The 193Ir Mössbauer parameters of Co5RhIr4 in P-1, #2 was studied in r2SCAN, where its average isomer shift relative to Ir metal equals 0.60 mm/s.

The 193Ir Mössbauer parameters of FeIr3 in Imm2, #44 was studied in r2SCAN, where its average isomer shift relative to Ir metal equals 0.32 mm/s.

The 193Ir Mössbauer spectrum of Nb2Ir9Cu in P4/mmm was studied in r2SCAN, where its average isomer shift relative to Ir metal equals 0.46 mm/s.

The 193Ir Mössbauer parameters of La2Ir9B6 in P6/mmm, #191 was studied in r2SCAN, where its average isomer shift relative to Ir metal equals -0.07 mm/s.

The 193Ir Mössbauer parameters of Ti2Ir3In2 in R-3m, #166 was studied in r2SCAN, where its average isomer shift relative to Ir metal equals 0.48 mm/s.

The 193Ir Mössbauer parameters of CoIr2 in Cmcm, #63 was studied in r2SCAN, where its average isomer shift relative to Ir metal equals 0.51 mm/s.

Within r2SCAN, the 193Ir Mössbauer parameters of Sc5Ir4Pd in P4/mmm, #123 is found to have an average isomer shift relative to Ir metal of 1.28 mm/s.

Within r2SCAN, the 193Ir Mössbauer parameters of Ba4LaIr3O12 in C2/m, #12 is found to have an average isomer shift relative to Ir metal of -0.53 mm/s.

Within r2SCAN, the 193Ir Mössbauer parameters of La3YIr2 in C2/m, #12 is found to have an average isomer shift relative to Ir metal of 3.24 mm/s.

The 193Ir Mössbauer spectrum of MgIr5Ga4 in P4/mmm was studied in r2SCAN, where its average isomer shift relative to Ir metal equals -1.07 mm/s.

The 193Ir Mössbauer parameters of VIr5Al4 in P4/mmm, #123 was studied in r2SCAN, where its average isomer shift relative to Ir metal equals -0.07 mm/s.

Within r2SCAN, the 193Ir Mössbauer spectrum of Ir3Te4Se2 in C2/m is found to have an average isomer shift relative to Ir metal of -0.67 mm/s.

Within r2SCAN, the 193Ir Mössbauer spectrum of YIr2P in I41/amd is found to have an average isomer shift relative to Ir metal of 0.51 mm/s.

Within r2SCAN, the 193Ir Mössbauer parameters of Ba4HfIr3O12 in R-3m, #166 is found to have an average isomer shift relative to Ir metal of -0.93 mm/s.

Within r2SCAN, the 193Ir Mössbauer parameters of La2Ir4ZnAs3 in P-4m2, #115 is found to have an average isomer shift relative to Ir metal of -0.42 mm/s.

The 193Ir Mössbauer parameters of Ca2MnIr4Si3 in P-4m2, #115 was studied in r2SCAN, where its average isomer shift relative to Ir metal equals 0.82 mm/s.